Crystal	Symmetry	Theory	K_0 [GPa]
L10 PdZn	P4/mmm	LDA	191